| compound | space group | system | method | remark | result |
|---|---|---|---|---|---|
| trigonal ScAuS2 | P3m1, No. 156 | - | WC | doubtful: it includes the strain energy of another functional's geometry | relative energy vs. the R-3m polymorph 115.8 meV/atom |
| tetragonal ReAlGe | P4/nmm, No. 129 | - | DFT (PBEsol) | - | calculated band-gap energy 0.15 eV |
| cubic PtCoSi | F-43m, No. 216 | using the PtPdSi cell parameters | PBEsol+SOC | - | net spin moment 0.00 μB per atom |
| tetragonal NbW3 | P4/mmm, No. 123 | - | DFT (r2SCAN) | without LO-TO splitting | highest optical phonon frequency at Γ 263 cm^-1 |